Calculated properties

With HSE03, we obtain for the (100) face of La-Nb-Al compound LaNb₂Al₄ [I4/mmm] (10.5 Å film) (remark: doubtful: it includes the strain energy of another functional's geometry) a surface energy σ of 1.64 J/m^2.

Calculations on the (110) surface of Sc3VRu4 [P4/mmm] (6.6 Å film) with PET-OMat-S (machine-learned potential) yield a surface energy σ of 1.94 J/m^2.

Calculations on the (101̄0) face of Mo₂CoNi₂Si₄ (molybdenum cobalt nickel silicide) [P3̄m1] (13.0 Å film) with HSEsol yield a calculated band gap of 0.00 eV.

With HSE06, we obtain for B1 CdS a K_0 of 81 GPa. In the lab, CdS (P63mc) shows a bulk modulus of 62 GPa.

With LDA, we obtain for TiVN2 [P4/mmm] a calculated band gap of 0.00 eV.

Calculations on the (010) face of Y₂ScN₃ (yttrium scandium nitride) [Immm] (7.1 Å film) with HISS yield an EA of 2.25 eV.

With vdW-DF2, we obtain for a Bi_Sn center in AgGaSnS₄ (silver gallium tin sulfide) [I4̄] (1 in 5) a total magnetic moment per cell of 1 μ_B and a largest atomic spin magnetic moment of 0.193 μ_B.

With LDA, we obtain for Zr₁₀AlSnSb₄ (zirconium aluminum tin antimonide) [I422] an electronic density of states near the Fermi level (within about 0.4 eV) of 0.773 states/eV per atom.

Calculations on a Si_Ge center (10-fold site) in ZrTi₆Ge₄ (zirconium titanium germanide) [C2/m] (1 in 12) with PBEsol yield an electronic density of states near the Fermi level (within about 0.4 eV) of 0.943 states/eV per atom.

With r2SCAN+D3(BJ), we obtain for the (112̄0) face of In₄AlP₄Sb [Cm] (4.2 Å film) a calculated band gap of 2.04 eV.

With r2SCAN, we obtain for a neutral V_La center (site 1 of 3) in La-Ir compound La₇Ir₃ [P6₃mc] (40-atom cell) an average outward breathing displacement of the defect's nearest neighbours of 0.133 Å and a largest displacement of a host atom of 0.189 Å.

With PBEsol, we obtain for a Ti_Cr center in MgCr₂Te₄ (magnesium chromium telluride) [I4₁/amd] (1 in 8) a cell length a of 8.143 Å, a c-axis length of 11.46 Å, a ⟨d⟩ from the doped site to its 6 NNs of 2.780 Å and a volume change per atom of 0.753 %.